Computed values

When Ta4NbMo2 in Cmmm is calculated with RPA@r2SCAN, the mixing enthalpy with respect to P6/mmm Ta4Nb3 and P6/mmm Ta4Mo3 is 0.079 meV atom⁻¹.